Simulation summary

A F_B center in W₂B (I4/mcm, no. 140) (sublattice concentration 1/8) was studied in HISS, where its density of states within about 0.4 eV of the Fermi level equals 0.448 states/eV per atom.